Calculated properties

C (carbon) in Fd3̄m, #227, substitutional Be adjacent to substitutional Sn (Be_C–Sn_C), charge -1, spin 1/2, about C3v symmetry, nucleus: C with 3 C at 1.50 to 1.51 Å and 1 Sn at 1.93 Å, 3.3 Å from the atom with the most spin, mean of 3 alike
functional: DFT-HSE06
¹³C hyperfine A-tensor eigenvalue closest to zero: 11.4 MHz
¹³C hyperfine tensor eigenvalue with the second-largest absolute value: 11.6 MHz
largest-magnitude principal value of the ¹³C hyperfine tensor: 19.6 MHz
core-polarization correction to the ¹³C Fermi-contact hyperfine coupling: -2.38 MHz

4H-carborundum, B incorporated on the Si sublattice adjacent to Mg incorporated on the Si sublattice (B_Si–Mg_Si), 4H polytype, charge -1, spin 1, on the quasi-cubic site of Si and the quasi-cubic site of Si, about C1 symmetry, nucleus: C with 1 B at 1.67 Å, 2 Si at 1.88 to 1.89 Å and 1 Mg at 2.16 Å, with the most spin
functional: DFT-HSE06
remark: the ground state is unsure
¹³C hyperfine A-tensor eigenvalue closest to zero: 1.69 MHz
¹³C hyperfine tensor eigenvalue with the second-largest absolute value: 4.08 MHz
largest-magnitude principal value of the ¹³C hyperfine tensor: 82.3 MHz
core-polarization correction to the ¹³C Fermi-contact hyperfine coupling: -31.7 MHz